First-principles data

TM gives a (110) slab of Tl₂ZrBr₆ [C2/m] (11.9 Å thin film) (remark: doubtful: the cells may differ in a second way, such as a distortion that only some of them made, so their differences needn't come from the stated change) a conduction band minimum below the vacuum level of 4.00 eV.
r2SCAN+rVV10 predicts that a nanosheet of ordered SnS₀.₅Se₁.₅ [Pmn2₁] (N = 2 layers) (remark: doubtful) has a conduction band minimum below the vacuum level of 5.22 eV.
HISS+SOC predicts that a nanosheet of BiTe₂Br₄ [P-1] (1-layer) has a conduction band minimum below the vacuum level of 5.77 eV.
vdW-DF-cx gives the (010) surface of Sr2ZnNBi [P21/m] (6.3 Å film) (remark: doubtful) a conduction band minimum below the vacuum level of 2.40 eV.
HSE12s gives the (11-20) surface of CaMg5P4 [P-3m1] (6.3 Å film) a conduction band minimum below the vacuum level of 3.37 eV.
BEEF-vdW gives the (110) surface of In2BiO5 [C2/c] (10.0 Å film) (remark: doubtful: the cells may differ in a second way, such as a distortion that only some of them made, so their differences needn't come from the stated change) a conduction band minimum below the vacuum level of 5.70 eV.
HSE06 predicts that the (111) surface of ceria (CeO2) [Fm-3m] (6.2 Å film) has a conduction band minimum below the vacuum level of 3.58 eV. Experiment gives CeO2 (Fm-3m) an electron affinity of 4 eV (from conduction band minimum versus vacuum).
SCAN predicts that a (11-20) slab of Li₄SrAs₂ [R-3m] (4.4 Å thin film) has a conduction band minimum below the vacuum level of 2.16 eV.
HSE06 predicts that a (100) film of BaAl2S4 (about 8 Å thick (on the ordered crystal's own axes), with Se for the outermost S) has a conduction band minimum below the vacuum level of 2.58 eV.
HSE06 gives a (11-20) slab of MgHg₃SeTe₃ [R3m] (4.5 Å thin film) a conduction band minimum below the vacuum level of 3.52 eV.
r2SCAN predicts that the (010) surface of In4AlP2As3 [Cm] (4.2 Å film) has a conduction band minimum below the vacuum level of 3.53 eV.
AM05 predicts that a (11-20) slab of CsGaBiH [P3m1] (9.1 Å thin film) has a conduction band minimum below the vacuum level of 2.20 eV.